Calculated properties

| Compound | Symmetry | System | Method | Remark | Result |
|---|---|---|---|---|---|
| monoclinic Ge1 Sc6 Se4 Sn1 | C2/m | - | r2SCAN meta-GGA | - | average DOS within approximately ±0.4 eV of the Fermi level 0.436 states/eV per atom |
| Fe7GaAl4 | P-3m1 | - | HSE06 hybrid DFT | - | average DOS within approximately ±0.4 eV of the Fermi level 0.290 states/eV per atom; spin polarisation near the Fermi level -35.64 %; max. atomic spin moment m$_s$ 2.972 μ_B |
| orthorhombic Ni5 Pt7 | Pmm2 | -1% biaxial strain in the (010) plane | HSE06 hybrid DFT | - | average DOS within approximately ±0.4 eV of the Fermi level 0.354 states/eV per atom; spin polarisation near the Fermi level -10.88 %; max. atomic spin moment m$_s$ 1.321 μ_B |
| In3Al2B2N7 | I4mm | at 6 GPa | r2SCAN meta-GGA | - | average DOS within approximately ±0.4 eV of the Fermi level 0.099 states/eV per atom |
| cubic Hf4 Ir3 Pt4 Rh1 Zn4 | P$\bar{4}$3m | - | LDA (VWN) | - | average DOS within approximately ±0.4 eV of the Fermi level 0.538 states/eV per atom |
| orthorhombic Fe1 Ir3 | Cmcm | +2% biaxial strain in the (001) plane, other dimensions held | DFT (PBEsol) | - | average DOS within approximately ±0.4 eV of the Fermi level 1.083 states/eV per atom; max. atomic spin moment m$_s$ 2.507 μ_B; ⟨σ$_∥$⟩ (tension positive) 13.16 GPa |
| ZrTi6Sn4 | R-3m | -1% biaxial strain in the (0001) plane | r2SCAN meta-GGA | - | average DOS within approximately ±0.4 eV of the Fermi level 0.970 states/eV per atom; strain energy E$_s$ 3.229 meV atom⁻¹; ⟨σ$_∥$⟩ (tension positive) -2.594 GPa |
| orthorhombic Mn1 Ni2 | Pnma | - | r2SCAN meta-GGA | - | average DOS within approximately ±0.4 eV of the Fermi level 0.802 states/eV per atom; spin polarisation near the Fermi level -10.10 %; max. atomic spin moment m$_s$ 3.642 μ_B |
| orthorhombic Al8 C1 N4 S2 Si1 | Amm2 | -4.5% uniaxial strain along [100] | BLYP | - | average DOS within approximately ±0.4 eV of the Fermi level 0.113 states/eV per atom |
| tetragonal Ag1 Br4 Ca1 | I4/mcm | - | DFT (PBEsol) | - | average DOS within approximately ±0.4 eV of the Fermi level 0.335 states/eV per atom |
| Be4CdSnS6 | P2/m | - | optB86b-vdW | - | average DOS within approximately ±0.4 eV of the Fermi level 0.050 states/eV per atom |
| tetragonal Co1 In3 | P4$_2$/mnm | - | r2SCAN meta-GGA | doubtful: the average over energy may be far from the value at the Fermi level itself, and can even change the other way | average DOS within approximately ±0.4 eV of the Fermi level 0.412 states/eV per atom |
| orthorhombic La3 Rh4 Sn4 | Immm | on the lattice of La3Rh4Ge4 | BEEF-vdW | - | average DOS within approximately ±0.4 eV of the Fermi level 0.616 states/eV per atom |
| La4OsRhFe2Si8 | Cm | +0.5% biaxial strain in the (001) plane | r2SCAN meta-GGA | - | average DOS within approximately ±0.4 eV of the Fermi level 0.463 states/eV per atom; strain energy E$_s$ 0.676 meV atom⁻¹; ⟨σ$_∥$⟩ (tension positive) 1.219 GPa |
| monoclinic As2 Ba1 O8 V1 | C2/m | at 5 GPa | DFT (PBEsol) | - | average DOS within approximately ±0.4 eV of the Fermi level 0.213 states/eV per atom; spin polarisation near the Fermi level 96.07 %; max. atomic spin moment m$_s$ 0.938 μ_B |
| monoclinic Al1 Hf1 N6 Zr4 | C2/m | - | DFT (PBEsol) | - | average DOS within approximately ±0.4 eV of the Fermi level 0.279 states/eV per atom |
| trigonal Mo3 S7 Se1 Ta1 | P3m1 | - | r2SCAN+D3(BJ) | - | average DOS within approximately ±0.4 eV of the Fermi level 0.183 states/eV per atom |
| ZrNbNi12Sb2 | I4/mmm | - | HSE06 hybrid DFT | - | average DOS within approximately ±0.4 eV of the Fermi level 0.372 states/eV per atom |
| tetragonal Fe1 Mn1 Ta4 V2 | P4/mmm | - | DFT (PBEsol) | - | average DOS within approximately ±0.4 eV of the Fermi level 0.835 states/eV per atom; spin polarisation near the Fermi level 2.94 %; max. atomic spin moment m$_s$ 0.460 μ_B |
| orthorhombic Co4 Fe1 Pt6 Rh1 | Pmm2 | - | vdW-DF | - | average DOS within approximately ±0.4 eV of the Fermi level 1.161 states/eV per atom; spin polarisation near the Fermi level -43.22 %; max. atomic spin moment m$_s$ 2.998 μ_B |
| rhombohedral Cr2 Hf2 N7 Ti3 | R3m | - | r2SCAN+rVV10 | - | average DOS within approximately ±0.4 eV of the Fermi level 0.299 states/eV per atom; spin polarisation near the Fermi level -21.49 %; max. atomic spin moment m$_s$ 2.388 μ_B |
| monoclinic Nb1 Ta1 Te8 V1 W1 | Cm | +3% biaxial strain in the (100) plane | r2SCAN meta-GGA | - | average DOS within approximately ±0.4 eV of the Fermi level 0.438 states/eV per atom; spin polarisation near the Fermi level -2.18 %; max. atomic spin moment m$_s$ 1.802 μ_B |
| trigonal Hf4 Se5 Te5 W1 | P3m1 | - | r2SCAN+rVV10 | doubtful: the average over energy may be far from the value at the Fermi level itself, and can even change the other way | average DOS within approximately ±0.4 eV of the Fermi level 0.281 states/eV per atom |
| monoclinic Se2 Te6 Ti1 Zr3 | P2/m | - | HSE06+D3(BJ) | doubtful: the average over energy may be far from the value at the Fermi level itself, and can even change the other way | average DOS within approximately ±0.4 eV of the Fermi level 0.181 states/eV per atom |
| trigonal Au1 Co1 Cu1 Sn3 | P$\bar{3}$m1 | - | DFT (PBEsol) | - | average DOS within approximately ±0.4 eV of the Fermi level 0.512 states/eV per atom |
| trigonal C8 Nb3 Si5 | P3m1 | at 6 GPa | optPBE-vdW | - | average DOS within approximately ±0.4 eV of the Fermi level 0.366 states/eV per atom |
| tetragonal Au1 Pd2 Tl1 | P4$_2$/mmc | at 2 GPa | r2SCAN+rVV10 | - | average DOS within approximately ±0.4 eV of the Fermi level 0.345 states/eV per atom |
| trigonal C4 Ge1 Sn1 | P$\bar{3}$m1 | - | r2SCAN meta-GGA | - | average DOS within approximately ±0.4 eV of the Fermi level 0.135 states/eV per atom |
| monoclinic Nb3 P4 Ta1 | P2$_1$/m | at 3 GPa | DFT (PBEsol) | - | average DOS within approximately ±0.4 eV of the Fermi level 0.573 states/eV per atom |
| monoclinic Co2 Fe3 Mn3 Ni4 | P2/m | - | DFT (PBEsol) | - | average DOS within approximately ±0.4 eV of the Fermi level 0.861 states/eV per atom; spin polarisation near the Fermi level -24.77 %; max. atomic spin moment m$_s$ 3.154 μ_B |
| Lu4Ge3 | I-43d | at 1.5 GPa | DFT (PBEsol) | doubtful: the average over energy may be far from the value at the Fermi level itself, and can even change the other way | average DOS within approximately ±0.4 eV of the Fermi level 0.357 states/eV per atom |
| VMo3B4 | Cmc21 | Cmc21 order with 40% unlike pairs | optB88-vdW | - | average DOS within approximately ±0.4 eV of the Fermi level 0.534 states/eV per atom |